Simulation summary

MS2 run on caesium lead bromide (Pm-3m), same cell size and shape as CsPbI3 finished: computed band gap = 2.21 eV
PET-MAD-S 1.6 (machine-learned potential) run on GeSi7 (P-4m2), (001) in-plane biaxial strain of -3% finished: volume = 19.7 Å³/atom
MACE-MPA-0 (machine-learned potential) run on TaReMo2P4 (Pmm2) finished: shear modulus (Hill average) = 123.2 GPa, Young's modulus (Hill average) = 319.3 GPa
rVV10 run on MgSn3Zn2O6 (P3m1) finished: formation energy = -1.50 eV/atom
PET-MAD-S 1.6 (machine-learned potential) run on TaNbN2 (P-6m2), (11-20) in-plane biaxial strain of +3% finished: volume = 11.1 Å³/atom
PBE run on InGaAl4N6 (Cm), (010) in-plane biaxial strain of -1% finished: mean electron effective mass = 0.25 m_e
PBE run on InGeSbTe4 (I-4m2) finished: density of states within about 0.2 eV of the Fermi level = 0.468 states/eV per atom
PBEsol run on Li2TaNbO6 (R3), +0.8% uniaxial strain along [1-100] finished: mean transverse strain = -0.160 %